Q: What does r2SCAN+rVV10 give for the band of the antisymmetric N-H stretch of NH2 bonded to Hf (one mode per cell) at the reacting site after the step O-HfI3* + NH3 → O-HfI2(NH2)* + HI (earlier: HfI4 binds at O-H and loses I as HI) on OH-terminated α-cristobalite SiO2(101) with 4.9 single Si-OH groups per nm² (slab model with a cell area of 1.6 nm²) (remark: not checked against measurements; the product may have lower forms)?
A: The out-of-plane IR intensity per cell is 7.3 km/mol.

Q: What does DFT-PBEsol give for the band of the bend of SiH bonded to three Si (the lower in wavenumber of 2 such; 2 modes per cell) at the reacting site after the step Si2H6(g) → SiH3* + SiH3* (at two bonded surface atoms (bare Ge and bare Ge)) on otherwise hydrogen-terminated Si(110) surface (slab model with a cell area of 1.3 nm²) (remark: not checked against measurements; the product may have lower forms)?
A: The out-of-plane IR intensity per cell is 0.8 km/mol.